| compound | symmetry | case | theory | remark | Q (V_Hf mechanism, equilibrium, Hf-rich, from the most stable site) [eV] | Hf-rich equilibrium activation enthalpy of diffusion via V_N, with its most stable site as the zero of energy [eV] | N-rich equilibrium activation enthalpy of diffusion via V_Hf, with its most stable site as the zero of energy [eV] | Q (V_N mechanism, equilibrium, N-rich, from the most stable site) [eV] |
|---|---|---|---|---|---|---|---|---|
| hafnium nitride | Fm-3m | Bi dissolved, chemical potentials bounded by the elemental phases or spontaneous vacancy formation, competing compounds not considered | optB86b-vdW on r2SCAN geometries | the same calculation in r2SCAN missed its lab check | 5.98 | 4.19 | 4.32 | 9.16 |